rev-vdW-DF2//r2SCAN+rVV10 gives the reaction [C2H3O2]* + Ru(chd)(CO)3 → [C2H3O2]Ru(chd)(CO)2* + CO (Ru(chd)(CO)3 = tricarbonyl(1,3-cyclohexadiene)ruthenium) at a full inhibitor layer of acetic acid (bound by AcOH → C2H3O2* + ½ H2; 6.7 per nm²), less one molecule per cell, on bare Cu(111) slab (supercell area of 1.48 nm²) (remark: not checked against measurements; an unconfirmed saddle) a ΔE‡ relative to the separated reactants of 1.52 eV and an activation barrier relative to the adsorbed state of 2.07 eV.

ωB97M-V//r2SCAN+rVV10 predicts that the reaction [C7H7N]H* + Hf(NMe2)4 → [C7H7N]Hf(NMe2)3* + HNMe2 (Hf(NMe2)4 = tetrakis(dimethylamido)hafnium) at a full inhibitor layer of p-toluidine (bound by toluidine + OH* → C7H8N* + H2O; 4.2 per nm²) on amorphous HfO2 film surface with an areal OH density of 6.7/nm² (supercell area of 1.19 nm²) (remark: not checked against measurements; from a constrained structure, not a true saddle; one patch of a glass that a learned potential made) has a ΔE‡ relative to the separated reactants of 3.58 eV and an activation barrier relative to the adsorbed state of 4.35 eV.